Simulation summary

| crystal | symmetry | case | method | electron affinity [eV] |
|---|---|---|---|---|
| (10-11) ilmenite-type TiZnO3 surface | - | 8.4 Å thick | DFT (PBEsol) | 3.97 |
| (11-20) ZnMgO2 surface | R-3m, no. 166 | 6.0 Å thick | PBE0@PBE | 3.18 |